First-principles data

ordered ZnS$_{0.6}$Te$_{0.4}$ (I$\bar{4}$m2, #119) / PBEsol+D3(BJ) / mean atomic volume: 22.4 Å³ per atom